First-principles data

1. monoclinic Y₈CoAg₂ in C2/m, uniaxial strain ε = +0.75% along [001]: DFT-r2SCAN DOS within ~0.4 eV of E_F 0.870 states/eV per atom, E_strain 0.261 meV per atom, uniaxial stress (tension positive) 0.434 GPa